DFT results

[r2SCAN+rVV10] hydroxylated bixbyite In2O3(111) surface with 3.4 bridging OH groups per nm², surface In atom (bonded to 5 O, and to N of the adsorbate; 1.6 Å below the adsorbate-free surface's top heavy atom) beside the adsorbed product of the step O-H* + ZrCp(NMe2)3 → O-Zr(C5H5)(NMe2)2* + HNMe2, surface coverage 0.56 nm⁻² (remark: the product may have lower forms): d_min(In–O) = 2.12 Å, length of the longest indium–oxygen bond = 2.28 Å, In–N(ads) bond length = 2.44 Å